First-principles data

Compound & Space group & Theory & Remark & Energy of mixing from SrInAlTe4 and SrInAlSe4 in the P4/nbm structure [meV/atom] \\
\hline
SrInAlTe$_2$Se$_2$ & No. 30 & HSE06 hybrid DFT & doubtful: it includes the strain energy of another functional's geometry & 19.23 \\